DFT results

tetragonal LaRu2Sb2 in No. 139, (101) facet, 4.1 Å slab | DFT (PBEsol) | calculated Eg 0.00 eV
hexagonal YZn3P3 in No. 194 | r2SCAN meta-GGA | lattice parameter a 3.972 Å | lattice constant c 19.78 Å
trigonal KCaSbI6 in No. 149 | MACE-MPA-0+D3(BJ) (machine-learned potential) | bulk modulus 14 GPa
monoclinic Ca2Ti3O8 in No. 12, (110) facet, 10.4 Å slab | HSE06 hybrid DFT | calculated minimum direct band gap 4.667 eV